Calculated properties

GGA-PBE predicts that boron phosphide (P$\bar{6}$m2, no. 187) (remark: doubtful: it includes the strain energy of another functional's geometry) has an energy difference ΔE with respect to the zincblende phase of 1351 meV/atom.